We ran B3LYP-D4/C-PCM on the first transition state in the aqueous cleavage of the Si-O bond of Si(OSiH3)2(OH)-OSiH3 (a cluster model of SiO2) by water (helped by ethylenediamine) (3 further explicit waters, etchant at 1 mol/L, associative path; at this point: Si-O forms and H transfer) and found that its d(Si–O) for the bond to the leaving group is 1.734 angstrom, its magnitude of the imaginary wavenumber is 827 cm⁻¹, its silicon–oxygen separation along the forming bond is 2.020 angstrom and its angle between the incoming and leaving groups at the reaction center is 173 degrees.
We ran B3LYP-D4/C-PCM on the first transition state for cleavage of the Si–O bond in the SiO2 cluster model Si(OH)2F-OSiH3 by OH⁻ in aqueous solution (1 further explicit water, etchant at 1 mol/L, associative path; at this point: Si-O forms and H transfer) and found that its d(Si–O) for the bond to the leaving group is 1.635 angstrom, its magnitude of the imaginary wavenumber is 189 cm⁻¹, its silicon–oxygen separation along the forming bond is 2.441 angstrom and its angle between the incoming and leaving groups at the reaction center is 86 degrees.
We ran B3LYP-D4/C-PCM on the second transition state in the aqueous cleavage of the Si-O bond of Si(OH)3-OSi(OH)3 (a cluster model of SiO2) by HF2⁻ (4 further explicit waters, etchant at 1 mol/L, associative path; at this point: Si-O breaks and H transfer) and found that its d(Si–O) for the bond to the leaving group is 1.926 angstrom and its magnitude of the imaginary wavenumber is 230 cm⁻¹.
When the third intermediate in the aqueous cleavage of the Si-O bond of Si(OSiH3)(OH)2-OSiH3 (a cluster model of SiO2) by water (helped by F⁻) (3 further explicit waters, etchant at 1 mol/L, associative path; at this point: adduct) is calculated with B3LYP-D4/C-PCM, the d(Si–O) for the bond to the leaving group is 1.976 angstrom.
We ran B3LYP-D4/C-PCM on the intermediate in the aqueous cleavage of the Si-O bond of Si(OH)3-OAl(OH)3⁻ (a cluster model of a silicate of Al) by water (3 further explicit waters, in pure water, associative path; at this point: adduct) and found that its d(Si–O) for the bond to the leaving group is 1.891 angstrom.
We ran B3LYP-D4/C-PCM on the second transition state in the aqueous cleavage of the Si-O bond of Si(C3H7)(OH)2-OSiH3 (a cluster model of a low-k film or a silane's monolayer) by HF (3 further explicit waters, etchant at 1 mol/L, associative path; at this point: H transfer) and found that its d(Si–O) for the bond to the leaving group is 1.883 angstrom and its magnitude of the imaginary wavenumber is 538 cm⁻¹.
We ran B3LYP-D4/C-PCM on the second transition state in the aqueous cleavage of the Si-O bond of Si(OSi(OH)3)2F-OSi(OH)3 (a cluster model of SiO2) by water (3 further explicit waters, in pure water, associative path; at this point: H transfer) and found that its d(Si–O) for the bond to the leaving group is 1.662 angstrom and its magnitude of the imaginary wavenumber is 372 cm⁻¹.
When the third intermediate in the aqueous cleavage of the Si-O bond of Si(OSiH3)2(OH)-OSiH3 (a cluster model of SiO2) by HF with HCl (3 further explicit waters, etchant at 1 mol/L, its parts already together, associative path; at this point: adduct) is calculated with B3LYP-D4/C-PCM, the d(Si–O) for the bond to the leaving group is 1.967 angstrom, the new Si–F bond length is 1.692 angstrom and the angle between the newly formed bond and the leaving-group bond is 177 degrees.
When the transition state in the aqueous cleavage of the Si-O bond of Si(CH3)-O at a corner of the cage Si4O6, whose other corners bear H (a cluster model of a low-k organosilicate) by water (3 further explicit waters, in pure water, direct path with no adduct; at this point: Si-O forms, Si-O breaks and 4 H transfers) is calculated with B3LYP-D4/C-PCM, the d(Si–O) for the bond to the leaving group is 1.953 angstrom, the magnitude of the imaginary wavenumber is 520 cm⁻¹, the silicon–oxygen separation along the forming bond is 1.774 angstrom and the angle between the incoming and leaving groups at the reaction center is 172 degrees.
We ran ωB97X-D3(BJ) on the gas-phase ligand-exchange TS for Nb(CH3O)5 + Si2H6 → NbH(CH3O)4 + CH3OSiH2SiH3 (reaction path with spin multiplicity 1) and found that its interatomic distance R(Si-O) of the incipient bond is 1.85 angstrom and its forming-bond Si-O Mayer BO is 0.59.
We ran B3LYP-D4/C-PCM on the fourth transition state in the aqueous cleavage of the Si-O bond of SiF3-OSi(OH)3 (a cluster model of SiO2) by water (3 further explicit waters, in pure water, associative path; at this point: Si-O breaks) and found that its d(Si–O) for the bond to the leaving group is 2.211 angstrom and its magnitude of the imaginary wavenumber is 111 cm⁻¹.
When the second transition state in the aqueous cleavage of the Si-O bond of Si(OSiH3)3-OH (a cluster model of SiO2) by NH2O⁻ (3 further explicit waters, etchant at 1 mol/L, associative path; at this point: Si-O forms) is calculated with B3LYP-D4/C-PCM, the d(Si–O) for the bond to the leaving group is 1.743 angstrom, the magnitude of the imaginary wavenumber is 89 cm⁻¹, the silicon–oxygen separation along the forming bond is 2.685 angstrom and the angle between the incoming and leaving groups at the reaction center is 77 degrees.
We ran B3LYP-D4/C-PCM on the first intermediate in the aqueous cleavage of the Si-O bond of Si(OH)3-OSiH3 (a cluster model of SiO2) by H3PO4 with H3O⁺ (3 further explicit waters, etchant at 1 mol/L, its parts already together, associative path; at this point: adduct) and found that its d(Si–O) for the bond to the leaving group is 1.632 angstrom.
When the intermediate in the aqueous cleavage of the Si-O bond of Si(OH)3-OSi(OH)F2 (a cluster model of SiO2) by OH⁻ (3 further explicit waters, etchant at 1 mol/L, associative path; at this point: adduct) is calculated with B3LYP-D4/C-PCM, the d(Si–O) for the bond to the leaving group is 1.786 angstrom.
When the first transition state in the aqueous cleavage of the Si-O bond of Si(OH)F2-OH by HF with H3O⁺ (3 further explicit waters, etchant at 1 mol/L, its parts already together, associative path; at this point: Si-F forms) is calculated with B3LYP-D4/C-PCM, the d(Si–O) for the bond to the leaving group is 1.615 angstrom, the magnitude of the imaginary wavenumber is 117 cm⁻¹, the silicon–fluorine separation along the forming bond is 2.395 angstrom and the angle between the incoming and leaving groups at the reaction center is 78 degrees.
When the Si(CH3)3(OCH3) + cyclo-(OSiH2OSiH2OSiH2) → Si(CH3)3(OSiH2OSiH2OSiH2OCH3) transition state (gas phase) (singlet path; second reactant: a molecular model of a siloxane ring of three Si; surface modeled: silica) is calculated with ωB97X-D3(BJ), the Si-O distance (longer forming bond) is 1.86 Å and the Si-O Mayer bond order (longer forming bond) is 0.63.